Calculations on V6PtAl [Pm-3] with GGA-PBEsol yield a V/N of 13.4 Å³ per atom.

With MACE-MPA-0 (machine-learned potential), we obtain for Ca4Ir4Si3Ge [R3] a V/N of 21.6 Å³ per atom.

Calculations on Lu5Cu4Al [P4/mmm] with GGA-PBEsol yield a V/N of 19.1 Å³ per atom.

With LDA, we obtain for Ge4SeTe3 [Pm] (-0.8% uniaxial strain along [100]) a V/N of 24.4 Å³ per atom.